| formula | symmetry | system | functional | remark | result |
|---|---|---|---|---|---|
| F3Li2Rb | Immm, No. 71 | - | mBEEF | - | harmonic mean of the directional hole effective masses 2.394 m_e |
| Pb4SeTe3 | Cmmm, No. 65 | neutral Pb_{Te} (site 2 of 2), 32-atom supercell | HSE06 | doubtful: a hybrid seldom loses a moment, so this one has probably kept a false state from its start | calculated HOMO-LUMO energy gap ΔE_HL 0.000 eV; total spin moment per cell 0.000 μB; highest spin moment of any atom 0.000 μB |